Calculated properties

Crystal; Symmetry; Method; Remark; Energy of mixing from Pd3Ag4 and Pd3Hg4 in the Immm structure [meV/atom]
Pd3Ag2Hg2; C2/c, #15; WC; doubtful: it includes the strain energy of another functional's geometry; -65.86